Relaxed structures from a DFT study of these cases:
- a Se vacancy with added N near the interface of amorphous Al2O3 on monolayer WSe2
- a Se vacancy near the interface of amorphous Al2O3 on monolayer WSe2

They can include metastable forms and reference structures, such as a clean host or a free molecule. Learned potentials proposed many of the starting structures, and made any amorphous part.

A periodic cell (Al64H8NO100Se31W16, charge +1), relaxed in r2SCAN+rVV10:
220
Lattice="13.1978 0 0 0 11.4296 0 0 0 19.3007" pbc="T T T"
Se 10.381 0.747 1.347
Se 0.491 0.733 1.626
Se 3.778 0.758 1.611
Se 7.079 0.753 1.602
Se 2.129 3.607 1.607
Se 5.42 3.604 1.61
Se 8.721 3.606 1.632
Se 0.463 6.445 1.621
Se 3.774 6.446 1.593
Se 7.079 6.442 1.607
Se 10.37 6.45 1.645
Se 2.117 9.314 1.605
Se 5.428 9.322 1.594
Se 8.73 9.31 1.589
Se 12.022 9.314 1.602
Se 12.009 3.627 1.67
W 10.368 2.515 3.238
W 8.841 11.279 3.207
W 11.916 11.282 3.219
W 0.489 2.653 3.284
W 3.771 2.658 3.286
W 7.07 2.651 3.28
W 2.127 5.503 3.278
W 5.424 5.507 3.277
W 8.719 5.501 3.299
W 12.021 5.514 3.315
W 0.462 8.354 3.27
W 3.778 8.352 3.252
W 7.082 8.358 3.254
W 10.373 8.36 3.27
W 2.139 11.225 3.275
W 5.433 11.23 3.267
N 10.374 0.734 4.112
Se 0.433 0.738 4.896
Se 7.141 0.734 4.906
Se 3.786 0.753 4.949
Se 8.749 3.547 4.934
Se 11.993 3.544 4.936
Se 3.776 6.458 4.939
Se 7.069 6.468 4.945
Se 2.132 9.299 4.912
Se 5.425 9.314 4.914
Se 8.739 9.361 4.885
Se 11.996 9.372 4.909
Se 2.128 3.609 4.963
Se 5.426 3.606 4.955
Se 0.478 6.453 4.958
Se 10.368 6.47 4.962
H 1.494 8.235 7.167
H 1.746 11.315 7.212
H 9.591 6.329 7.51
O 12.351 0.636 7.677
H 7.487 8.504 7.775
O 7.016 9.357 7.781
O 9.757 10.309 7.758
O 1.523 10.585 7.808
O 1.449 2.181 7.882
O 9.503 5.478 7.945
O 1.393 7.704 7.97
Al 10.661 0.432 8.123
O 6.92 6.165 8.135
O 4.277 7.535 8.095
O 9.138 1.181 8.195
O 6.65 0.458 8.277
O 11.734 3.308 8.34
O 7.117 3.424 8.308
O 12.071 6.073 8.312
O 12.195 9.02 8.318
O 4.331 1.959 8.384
Al 13.016 2.207 8.445
Al 8.069 10.899 8.359
O 4.442 4.761 8.513
Al 5.365 8.964 8.49
O 4.259 10.327 8.594
Al 13.044 10.618 8.602
Al 5.422 3.321 8.7
Al 12.931 7.442 8.709
Al 10.976 4.798 8.836
Al 7.988 4.995 8.818
Al 5.412 6.335 8.89
Al 5.097 0.436 8.975
Al 2.786 7.365 9.024
Al 10.619 9.457 9.036
Al 2.658 2.031 9.065
Al 8.308 2.375 9.105
Al 2.493 10.306 9.377
O 9.367 3.733 9.534
O 11.398 11.047 9.657
O 2.331 5.878 9.817
O 5.974 8.042 9.827
O 9.806 8.22 9.868
O 2.749 0.506 10.015
O 0.769 10.111 10.028
O 8.407 10.503 10.096
O 0 1.749 10.21
Al 3.632 4.646 10.168
O 2.938 8.694 10.211
O 2.502 3.218 10.398
O 5.325 3.399 10.521
O 0.155 7.449 10.463
O 7.77 1.756 10.631
O 10.693 5.531 10.648
O 4.944 5.936 10.641
O 5.146 0.637 10.718
O 7.637 5.044 10.658
Al 1.049 6 11.105
Al 8.572 8.982 11.12
Al 12.001 0.748 11.157
Al 9.277 4.46 11.239
O 0.107 4.474 11.252
Al 10.742 7.275 11.281
Al 8.596 0.302 11.444
Al 0.025 9.227 11.384
Al 6.178 1.829 11.544
Al 0.948 2.811 11.496
Al 5.797 7.689 11.508
Al 6.055 4.767 11.583
Al 3.569 0.613 11.661
O 10.281 0.95 11.651
O 11.496 8.881 11.697
O 9.128 7.477 11.978
Al 3.034 8.665 12.005
O 6.946 8.953 12.027
O 10.488 3.492 12.155
Al 11.774 4.74 12.171
O 12.679 10.851 12.247
O 3.65 10.364 12.399
O 1.922 1.022 12.539
O 2.087 6.235 12.456
O 9.12 10.114 12.484
O 7.102 0.454 12.556
O 12.611 1.869 12.633
O 6.649 3.307 12.64
O 6.491 6.376 12.636
O 4.433 7.81 12.645
O 1.352 8.88 12.551
O 11.726 6.496 12.65
O 4.365 1.901 12.788
O 4.568 4.787 13.027
O 1.852 3.481 13.05
O 8.797 5.123 13.12
Al 10.878 10.026 13.07
Al 10.634 1.944 13.225
Al 8.153 6.763 13.165
Al 0.371 0.525 13.473
Al 7.421 9.675 13.613
Al 2.696 5.141 13.698
O 8.783 2.222 13.785
O 12.277 4.309 13.824
Al 5.063 6.489 13.814
Al 2.797 1.98 13.884
Al 5.251 3.233 13.916
Al 7.995 3.785 13.878
O 10.863 0.107 14.051
Al 7.556 1.022 14.14
Al 4.009 10.396 14.128
Al 11.874 7.095 14.283
Al 1.239 9 14.291
Al 0.548 3.583 14.361
O 7.952 8.054 14.357
O 11.04 8.716 14.372
O 5.641 9.981 14.623
O 0.553 10.578 14.712
O 1.001 1.893 14.847
O 3.626 6.22 14.836
O 2.939 9.125 14.847
O 7.989 10.899 14.797
O 3.394 0.48 14.859
O 6.195 1.835 14.932
O 6.615 4.338 14.859
O 0.279 7.67 14.948
O 11.049 2.348 14.98
O 3.719 3.222 14.952
O 1.47 4.944 15.023
Al 11.279 4.09 15.323
O 11.174 5.978 15.475
O 5.912 6.977 15.464
Al 10.706 0.681 15.738
O 9.492 4.212 15.942
Al 7.633 7.666 16.1
Al 10.634 8.975 16.116
O 12.874 3.645 16.245
O 9.036 1.236 16.434
Al 4.459 6.461 16.351
Al 5.835 10.179 16.402
O 9.481 7.737 16.532
O 9.997 10.505 16.541
Al 0.263 10.606 16.54
Al 8.307 10.945 16.549
Al 3.285 0.553 16.631
O 12.311 0.556 16.555
Al 0.348 1.885 16.638
Al 6.695 4.735 16.562
Al 6.15 1.8 16.706
Al 3.692 3.518 16.711
Al 0.961 4.86 16.7
Al 9.735 5.966 16.675
Al 3.097 8.991 16.663
Al 0.254 7.841 16.77
O 7.249 9.248 16.834
O 7.844 6.009 16.899
O 12.22 9.105 16.889
Al 9.043 2.86 17.031
O 4.92 4.826 16.998
O 1.412 9.205 17.016
O 4.136 10.418 16.968
O 6.663 0.185 17.09
O 1.58 0.54 17.075
O 4.398 1.906 17.165
O 7.224 3.139 17.266
O 2.108 3.696 17.363
O 3.805 7.632 17.374
O 0.435 6.302 17.478
O 10.61 5.531 18.149
H 11.532 5.827 18.149
O 10.307 2.921 18.248
O 12.909 2.229 18.403
H 11.917 2.445 18.364
H 10.504 3.886 18.39
H 0.149 2.954 18.869

A periodic cell (Al64H8NO100Se31W16, net moment 1 μB), relaxed in r2SCAN+rVV10:
220
Lattice="13.1978 0 0 0 11.4296 0 0 0 19.3007" pbc="T T T"
Se 10.517 0.673 1.365
Se 0.622 0.654 1.619
Se 3.915 0.671 1.609
Se 7.223 0.669 1.604
Se 2.262 3.524 1.609
Se 5.565 3.518 1.615
Se 8.864 3.528 1.64
Se 0.596 6.37 1.63
Se 3.913 6.359 1.597
Se 7.226 6.363 1.609
Se 2.255 9.23 1.602
Se 5.565 9.238 1.592
Se 8.868 9.24 1.59
Se 12.162 9.244 1.603
Se 12.133 3.559 1.682
Se 10.513 6.387 1.655
W 10.502 2.43 3.247
W 8.983 11.203 3.211
W 12.049 11.209 3.218
W 0.621 2.572 3.283
W 3.91 2.573 3.284
W 7.216 2.567 3.285
W 2.263 5.421 3.281
W 5.569 5.424 3.279
W 8.868 5.429 3.304
W 12.154 5.445 3.327
W 0.605 8.284 3.274
W 3.915 8.268 3.251
W 7.217 8.282 3.255
W 10.512 8.297 3.276
W 2.272 11.137 3.271
W 5.57 11.142 3.267
N 10.51 0.655 4.169
Se 7.285 0.646 4.913
Se 0.562 0.656 4.898
Se 3.921 0.665 4.947
Se 8.895 3.467 4.948
Se 12.125 3.461 4.945
Se 3.916 6.373 4.937
Se 7.214 6.39 4.947
Se 2.274 9.22 4.918
Se 5.557 9.229 4.912
Se 8.873 9.29 4.896
Se 12.134 9.311 4.918
Se 2.261 3.523 4.959
Se 5.566 3.52 4.954
Se 0.617 6.38 4.963
Se 10.505 6.409 4.971
H 1.466 8.139 7.111
H 1.735 11.216 7.111
H 9.552 6.311 7.447
O 12.333 0.658 7.669
H 7.469 8.573 7.724
O 6.986 9.416 7.785
O 9.726 10.346 7.758
O 1.498 10.584 7.803
O 1.411 2.256 7.894
O 9.463 5.495 7.943
O 1.352 7.711 7.972
Al 10.637 0.467 8.102
O 6.881 6.192 8.141
O 4.237 7.563 8.094
O 9.113 1.211 8.203
O 6.632 0.524 8.309
O 7.075 3.455 8.31
O 12.04 6.076 8.336
O 12.156 9.037 8.328
O 4.292 1.988 8.387
Al 12.98 2.234 8.44
O 11.672 3.305 8.362
Al 8.043 10.946 8.352
O 4.4 4.791 8.517
Al 5.336 8.99 8.475
O 4.238 10.358 8.593
Al 13.017 10.633 8.581
Al 5.38 3.351 8.69
Al 12.891 7.457 8.703
Al 10.928 4.809 8.835
Al 7.949 5.02 8.815
Al 5.372 6.363 8.885
Al 5.066 0.471 8.976
Al 2.747 7.388 9.021
Al 10.582 9.492 9.033
Al 2.619 2.062 9.063
Al 8.256 2.394 9.099
Al 2.464 10.333 9.363
O 9.317 3.757 9.535
O 11.368 11.078 9.649
O 2.304 5.905 9.831
O 5.938 8.073 9.819
O 9.768 8.253 9.866
O 2.714 0.532 10.01
O 0.737 10.142 10.019
O 8.37 10.535 10.093
O 13.166 1.775 10.211
Al 3.601 4.669 10.176
O 2.903 8.723 10.204
O 2.473 3.241 10.409
O 5.287 3.429 10.52
O 0.126 7.476 10.458
O 7.738 1.791 10.642
O 10.646 5.551 10.65
O 4.914 5.968 10.642
O 5.109 0.669 10.72
O 7.598 5.074 10.66
Al 11.965 0.768 11.144
Al 1.01 6.024 11.104
Al 8.529 9.008 11.108
O 0.066 4.498 11.248
Al 9.231 4.478 11.238
Al 10.698 7.299 11.272
Al 8.558 0.329 11.44
Al 13.188 9.252 11.369
Al 6.144 1.857 11.546
Al 0.911 2.838 11.489
Al 5.754 7.706 11.496
O 10.246 0.969 11.647
Al 6.022 4.791 11.583
Al 3.531 0.644 11.656
O 11.462 8.902 11.692
O 9.086 7.503 11.971
Al 3 8.705 11.994
O 6.902 8.973 12.018
O 10.446 3.513 12.153
Al 11.731 4.764 12.164
O 12.643 10.873 12.238
O 3.616 10.394 12.396
O 1.885 1.042 12.538
O 2.033 6.251 12.466
O 1.318 8.906 12.541
O 9.079 10.134 12.478
O 7.063 0.473 12.555
O 12.57 1.888 12.633
O 6.612 3.334 12.644
O 6.448 6.401 12.637
O 11.685 6.519 12.642
O 4.389 7.835 12.635
O 4.325 1.928 12.789
O 1.809 3.501 13.05
O 4.524 4.811 13.022
O 8.756 5.149 13.12
Al 10.839 10.046 13.061
Al 10.597 1.963 13.215
Al 8.111 6.787 13.156
Al 0.332 0.544 13.466
Al 7.379 9.699 13.601
Al 2.65 5.157 13.7
O 8.743 2.242 13.772
O 12.235 4.33 13.817
Al 5.015 6.515 13.807
Al 2.757 2.003 13.883
Al 5.214 3.258 13.914
Al 7.969 3.813 13.9
O 10.821 0.124 14.043
Al 7.521 1.043 14.141
Al 3.968 10.42 14.126
Al 11.83 7.114 14.275
O 7.907 8.078 14.347
Al 1.199 9.016 14.282
Al 0.502 3.6 14.359
O 10.995 8.735 14.363
O 5.599 10.002 14.617
O 0.513 10.594 14.7
O 0.964 1.911 14.843
O 3.58 6.241 14.831
O 2.898 9.146 14.84
O 7.948 10.914 14.79
O 3.356 0.503 14.857
O 6.158 1.856 14.929
O 3.68 3.246 14.948
O 6.568 4.36 14.86
O 0.235 7.688 14.938
O 11.004 2.366 14.97
O 1.426 4.957 15.026
Al 11.233 4.107 15.314
O 11.12 5.993 15.457
O 5.861 7.008 15.454
Al 10.664 0.699 15.729
O 9.42 4.224 15.898
Al 7.585 7.687 16.088
Al 10.588 8.995 16.108
O 12.825 3.658 16.237
Al 4.415 6.48 16.345
O 8.982 1.252 16.405
Al 5.791 10.195 16.398
O 12.273 0.574 16.532
O 9.435 7.755 16.516
O 9.954 10.526 16.535
Al 0.222 10.624 16.53
Al 8.263 10.961 16.543
Al 3.245 0.57 16.631
Al 0.315 1.902 16.638
Al 6.648 4.749 16.564
Al 6.109 1.816 16.705
Al 3.647 3.534 16.708
Al 0.91 4.868 16.702
Al 9.678 5.983 16.651
Al 3.052 9.01 16.659
Al 0.209 7.858 16.763
O 7.207 9.267 16.825
O 7.794 6.03 16.879
O 12.177 9.123 16.875
Al 9 2.873 17.011
O 4.873 4.845 16.992
O 1.367 9.221 17.002
O 4.095 10.434 16.96
O 6.62 0.201 17.081
O 1.541 0.548 17.061
O 4.357 1.923 17.158
O 7.184 3.155 17.26
O 2.055 3.69 17.346
O 3.759 7.65 17.365
O 0.391 6.319 17.463
O 10.536 5.517 18.115
O 10.294 2.912 18.188
H 11.442 5.848 18.174
O 12.875 2.203 18.391
H 11.884 2.416 18.36
H 10.482 3.872 18.361
H 0.106 2.884 18.927

A periodic cell (Al64H8NO100Se31W16, charge -3), relaxed in r2SCAN+rVV10:
220
Lattice="13.1978 0 0 0 11.4296 0 0 0 19.3007" pbc="T T T"
Se 10.971 0.487 1.424
Se 2.798 3.374 1.438
Se 4.403 0.532 1.637
Se 7.714 0.5 1.624
Se 7.736 6.184 1.64
Se 2.738 9.103 1.608
Se 6.05 9.074 1.6
Se 9.356 9.062 1.619
Se 12.666 9.089 1.627
Se 1.067 0.558 1.693
Se 6.058 3.333 1.673
Se 9.385 3.363 1.686
Se 1.119 6.205 1.701
Se 4.384 6.185 1.655
Se 11.045 6.216 1.72
Se 12.658 3.349 1.81
W 9.446 11.018 3.248
W 10.94 2.198 3.317
W 7.752 2.382 3.328
W 4.275 2.482 3.311
W 1.345 2.551 3.337
W 2.761 5.077 3.32
W 6.077 5.259 3.305
W 7.693 8.107 3.275
W 11.022 8.147 3.313
W 1.127 8.181 3.313
W 4.386 8.153 3.265
W 2.759 10.983 3.29
W 6.075 10.969 3.286
W 12.461 11.02 3.265
W 9.377 5.259 3.352
W 12.661 5.285 3.393
N 10.94 0.444 4.29
Se 1.032 0.541 4.893
Se 4.394 6.211 4.927
Se 6.029 9.058 4.92
Se 9.349 9.109 4.934
Se 4.41 0.52 4.957
Se 7.767 0.459 4.961
Se 6.046 3.339 4.955
Se 9.402 3.301 5.031
Se 12.65 3.258 4.97
Se 1.161 6.234 4.99
Se 7.707 6.224 4.974
Se 11.01 6.255 5.017
Se 2.776 9.105 4.965
Se 12.637 9.155 4.984
Se 2.822 3.373 5.2
H 1.632 11.024 6.941
H 1.27 7.346 7.001
H 9.433 6.268 7.32
H 7.373 8.825 7.498
O 12.275 0.695 7.654
O 6.878 9.598 7.811
O 9.63 10.44 7.758
O 1.423 10.598 7.796
O 1.302 2.405 7.935
O 9.351 5.54 7.943
O 1.202 7.645 7.938
Al 10.566 0.561 8.059
O 6.761 6.25 8.146
O 4.115 7.635 8.096
O 9.041 1.29 8.244
O 6.941 3.538 8.324
Al 7.967 11.08 8.335
O 6.592 0.733 8.407
O 4.18 2.057 8.407
Al 12.873 2.287 8.414
O 11.5 3.282 8.396
O 11.944 6.057 8.42
Al 5.238 9.056 8.442
O 12.034 9.068 8.353
O 4.263 4.872 8.529
Al 12.939 10.652 8.522
O 4.178 10.446 8.617
Al 5.247 3.436 8.661
Al 12.758 7.479 8.702
Al 10.782 4.811 8.832
Al 7.832 5.08 8.806
Al 5.248 6.43 8.864
Al 4.99 0.564 8.988
Al 2.61 7.436 8.993
Al 10.471 9.579 9.026
Al 2.509 2.134 9.07
Al 8.076 2.423 9.09
Al 2.372 10.407 9.329
O 9.165 3.806 9.538
O 11.268 11.151 9.637
O 5.833 8.15 9.796
O 2.218 5.973 9.881
O 9.655 8.345 9.871
O 2.603 0.597 10.011
O 0.63 10.215 10.003
O 8.249 10.623 10.091
O 13.055 1.849 10.217
Al 3.508 4.727 10.202
O 2.77 8.787 10.169
O 2.368 3.303 10.435
O 5.154 3.517 10.515
O 0.012 7.548 10.46
O 4.824 6.051 10.642
O 5 0.748 10.737
O 7.635 1.885 10.692
O 7.478 5.15 10.668
O 10.495 5.605 10.666
Al 11.854 0.819 11.115
Al 0.887 6.09 11.104
Al 8.388 9.083 11.081
Al 9.088 4.514 11.239
O 13.129 4.57 11.244
Al 10.555 7.365 11.266
Al 13.067 9.323 11.348
Al 8.441 0.401 11.444
Al 0.784 2.917 11.469
Al 5.618 7.747 11.461
O 10.137 1.018 11.643
Al 6.035 1.928 11.577
Al 5.918 4.85 11.586
Al 3.412 0.715 11.652
O 11.345 8.958 11.711
O 8.938 7.574 11.952
Al 2.872 8.791 11.959
O 6.758 9.032 11.996
O 10.321 3.57 12.15
Al 11.589 4.836 12.152
O 12.53 10.94 12.223
O 3.5 10.459 12.383
O 1.772 1.084 12.547
O 1.858 6.305 12.499
O 1.197 8.973 12.528
O 8.947 10.189 12.468
O 6.948 0.518 12.578
O 12.446 1.949 12.644
O 6.305 6.464 12.641
O 4.243 7.895 12.599
O 6.482 3.406 12.656
O 11.527 6.584 12.65
O 4.199 1.99 12.794
O 1.669 3.551 13.04
O 4.373 4.877 13.012
O 8.625 5.223 13.127
Al 7.968 6.853 13.136
Al 10.699 10.095 13.062
Al 10.474 2.017 13.193
Al 0.213 0.601 13.462
Al 7.233 9.773 13.569
O 8.618 2.308 13.727
Al 2.499 5.2 13.701
O 12.102 4.404 13.809
Al 4.851 6.583 13.782
Al 2.629 2.057 13.885
Al 5.102 3.326 13.911
O 10.686 0.17 14.042
Al 7.928 3.907 14.027
Al 3.828 10.473 14.12
Al 7.428 1.104 14.165
Al 0.354 3.634 14.349
Al 11.665 7.165 14.287
O 7.757 8.142 14.325
Al 1.06 9.055 14.273
O 10.829 8.787 14.376
O 5.459 10.058 14.605
O 0.381 10.638 14.682
O 0.854 1.963 14.841
O 3.417 6.307 14.809
O 2.761 9.197 14.831
O 7.816 10.944 14.78
O 3.235 0.554 14.857
O 6.041 1.908 14.931
O 10.854 2.427 14.941
O 3.557 3.3 14.938
O 6.417 4.418 14.867
O 0.073 7.739 14.93
O 1.293 4.977 15.032
Al 11.09 4.153 15.297
O 5.681 7.092 15.422
O 10.929 6.025 15.456
Al 10.546 0.772 15.722
O 9.17 4.25 15.757
Al 7.408 7.752 16.052
Al 10.439 9.06 16.127
O 12.651 3.71 16.218
O 8.786 1.308 16.293
Al 4.248 6.536 16.322
Al 5.65 10.244 16.388
O 12.169 0.657 16.486
O 9.274 7.816 16.51
Al 0.094 10.695 16.518
Al 8.119 11.007 16.532
Al 3.118 0.605 16.635
Al 6.461 4.794 16.574
Al 9.466 6.04 16.615
O 9.821 10.606 16.554
Al 5.966 1.858 16.703
Al 0.268 1.995 16.686
Al 3.475 3.548 16.702
Al 0.744 4.882 16.702
Al 2.908 9.061 16.66
O 7.597 6.096 16.808
Al 0.075 7.907 16.774
O 7.064 9.319 16.806
Al 8.821 2.914 16.948
O 12.034 9.171 16.867
O 3.962 10.474 16.948
O 1.423 0.567 17.044
O 4.679 4.891 16.97
O 1.223 9.277 16.974
O 6.479 0.245 17.07
O 4.22 1.962 17.143
O 1.822 3.555 17.236
O 7.026 3.21 17.25
O 0.37 6.376 17.428
O 3.618 7.703 17.351
O 10.194 2.849 17.998
O 10.144 5.415 18.075
H 11.759 2.311 18.332
H 10.347 3.776 18.306
O 12.751 2.18 18.383
H 10.402 5.952 18.833
H 13.071 2.738 19.126

A periodic cell (Al64H8NO100Se31W16, charge -2, net moment 1 μB), relaxed in r2SCAN+rVV10:
220
Lattice="13.1978 0 0 0 11.4296 0 0 0 19.3007" pbc="T T T"
Se 10.81 0.599 1.394
Se 0.912 0.579 1.642
Se 4.226 0.593 1.597
Se 7.532 0.585 1.63
Se 2.56 3.439 1.633
Se 5.873 3.433 1.645
Se 0.911 6.29 1.635
Se 4.22 6.265 1.624
Se 7.545 6.29 1.606
Se 2.546 9.152 1.621
Se 5.864 9.154 1.607
Se 9.168 9.17 1.611
Se 12.473 9.184 1.637
Se 9.177 3.451 1.682
Se 12.424 3.498 1.739
Se 10.83 6.32 1.718
W 9.302 11.132 3.237
W 12.321 11.153 3.246
W 10.794 2.322 3.285
W 0.924 2.494 3.31
W 4.205 2.469 3.298
W 7.525 2.483 3.314
W 2.552 5.338 3.305
W 5.908 5.358 3.295
W 9.148 5.363 3.334
W 0.911 8.179 3.3
W 4.21 8.186 3.259
W 7.513 8.188 3.268
W 10.812 8.243 3.305
W 2.602 11.074 3.279
W 5.852 11.063 3.278
W 12.493 5.399 3.369
N 10.805 0.571 4.266
Se 7.586 0.549 4.933
Se 0.865 0.567 4.912
Se 4.23 6.291 4.94
Se 5.845 9.143 4.908
Se 2.579 9.153 4.929
Se 9.162 9.218 4.923
Se 12.448 9.252 4.943
Se 4.23 0.581 4.978
Se 2.567 3.432 4.976
Se 5.863 3.439 4.963
Se 9.207 3.388 4.981
Se 12.419 3.386 4.973
Se 0.949 6.31 5.015
Se 7.523 6.325 4.986
Se 10.803 6.346 4.992
H 1.339 7.465 7.014
H 1.687 11.043 6.981
H 9.488 6.265 7.346
H 7.428 8.715 7.592
O 12.306 0.677 7.658
O 6.928 9.522 7.8
O 9.671 10.404 7.759
O 1.456 10.587 7.805
O 1.347 2.365 7.918
O 9.398 5.516 7.944
O 1.258 7.666 7.968
Al 10.599 0.524 8.069
O 6.807 6.221 8.147
O 4.162 7.599 8.1
O 9.073 1.257 8.228
O 7 3.502 8.323
Al 7.999 11.027 8.341
O 6.607 0.646 8.37
O 4.225 2.028 8.398
Al 12.918 2.263 8.425
O 11.563 3.28 8.388
O 11.989 6.053 8.391
Al 5.281 9.024 8.45
O 12.08 9.049 8.353
O 4.319 4.831 8.528
Al 12.971 10.637 8.543
O 4.205 10.405 8.606
Al 5.306 3.396 8.676
Al 12.808 7.464 8.714
Al 10.841 4.804 8.836
Al 7.881 5.056 8.812
Al 5.297 6.398 8.875
Al 5.019 0.523 8.983
Al 2.666 7.412 9.015
Al 10.514 9.546 9.032
Al 2.553 2.104 9.065
Al 8.159 2.414 9.098
Al 2.412 10.373 9.341
O 9.229 3.787 9.544
O 11.312 11.123 9.64
O 5.875 8.117 9.803
O 2.262 5.939 9.876
O 9.703 8.307 9.872
O 2.651 0.568 10.007
O 0.675 10.182 10.009
O 8.301 10.586 10.092
O 13.105 1.816 10.215
Al 3.553 4.695 10.199
O 2.823 8.76 10.186
O 2.415 3.271 10.43
O 5.213 3.478 10.521
O 0.059 7.515 10.468
O 4.866 6.014 10.644
O 5.045 0.717 10.73
O 7.679 1.845 10.673
O 7.53 5.12 10.668
O 10.557 5.582 10.664
Al 11.901 0.795 11.124
Al 0.939 6.059 11.111
Al 8.444 9.051 11.091
Al 9.146 4.5 11.246
O 13.185 4.537 11.248
Al 10.613 7.336 11.273
Al 8.491 0.37 11.442
Al 13.117 9.293 11.358
Al 0.838 2.88 11.479
Al 5.673 7.726 11.472
O 10.184 0.996 11.644
Al 6.082 1.9 11.565
Al 5.967 4.824 11.59
Al 3.462 0.687 11.651
O 11.394 8.933 11.709
O 8.997 7.544 11.96
Al 2.925 8.761 11.974
O 6.815 9.007 12.003
O 10.372 3.546 12.157
Al 11.649 4.804 12.159
O 12.579 10.911 12.227
O 3.549 10.434 12.389
O 1.819 1.065 12.541
O 1.923 6.279 12.497
O 1.247 8.945 12.535
O 9 10.164 12.472
O 6.995 0.495 12.568
O 12.497 1.922 12.64
O 6.362 6.438 12.641
O 4.3 7.869 12.61
O 6.542 3.375 12.656
O 11.588 6.554 12.652
O 4.252 1.963 12.792
O 1.726 3.526 13.045
O 4.435 4.849 13.014
O 8.677 5.194 13.128
Al 8.024 6.826 13.144
Al 10.754 10.069 13.065
Al 10.525 1.991 13.202
Al 0.263 0.574 13.463
Al 7.29 9.745 13.578
O 8.671 2.276 13.744
Al 2.56 5.176 13.704
O 12.159 4.372 13.815
Al 4.912 6.557 13.789
Al 2.683 2.033 13.882
Al 5.153 3.298 13.911
O 10.741 0.147 14.043
Al 7.96 3.87 13.999
Al 3.883 10.451 14.123
Al 7.466 1.077 14.153
Al 11.728 7.138 14.287
O 7.817 8.118 14.331
Al 1.116 9.033 14.278
Al 0.415 3.615 14.355
O 10.892 8.759 14.375
O 5.515 10.037 14.609
O 0.434 10.616 14.688
O 0.9 1.937 14.843
O 3.48 6.277 14.818
O 2.817 9.174 14.835
O 7.869 10.93 14.783
O 3.284 0.534 14.857
O 6.09 1.883 14.932
O 3.609 3.276 14.937
O 6.474 4.39 14.867
O 0.135 7.714 14.934
O 10.917 2.398 14.952
O 1.352 4.956 15.035
Al 11.149 4.128 15.305
O 5.744 7.069 15.425
O 10.998 6.002 15.459
Al 10.593 0.738 15.726
O 9.253 4.229 15.789
Al 7.47 7.728 16.06
Al 10.498 9.027 16.125
O 12.722 3.683 16.229
O 8.863 1.282 16.335
Al 4.314 6.516 16.329
Al 5.705 10.223 16.392
O 12.212 0.619 16.503
O 9.333 7.786 16.513
O 9.874 10.569 16.547
Al 0.145 10.661 16.522
Al 8.176 10.985 16.535
Al 3.169 0.59 16.633
Al 6.529 4.768 16.572
Al 9.53 6.009 16.613
Al 6.025 1.837 16.705
Al 0.288 1.951 16.668
Al 3.543 3.54 16.697
Al 0.815 4.868 16.708
Al 2.967 9.04 16.662
O 7.659 6.071 16.814
Al 0.133 7.881 16.772
O 7.12 9.297 16.812
O 12.092 9.144 16.871
Al 8.894 2.892 16.972
O 4.752 4.872 16.979
O 1.281 9.253 16.983
O 4.015 10.459 16.952
O 6.535 0.224 17.075
O 1.471 0.554 17.05
O 4.276 1.947 17.148
O 7.09 3.184 17.257
O 1.916 3.592 17.284
O 0.427 6.357 17.442
O 3.685 7.687 17.357
O 10.254 2.856 18.053
O 10.222 5.413 18.083
H 11.808 2.338 18.337
H 10.4 3.799 18.324
O 12.803 2.17 18.388
H 10.444 5.984 18.826
H 13.157 2.79 19.048
